Simulation summary

[r²SCAN+D3(BJ)-ATM] SnSb3Te6, substitutional Se on the Te site (site 3 of 6) in a sheet, 1 in every 12 substituted: mean density of states in a window of roughly ±0.4 eV centred on EF = 0.344 states/eV per atom